Formula & System & Functional & Remark & Double acceptor level (−/2−) above E_v [eV] & Pressure coefficient of the (-1/-2) transition level relative to the valence band maximum [meV/GPa] & d(E_C − E_T)/dp, -1/-2 level [meV/GPa] \\
\hline
germanium & Sb_{Ge}-V_{Ge} pair, most favourable atomic arrangement for each defect charge & DFT-HSE06 & the spin is unsure & 0.42 & -2 & 53 \\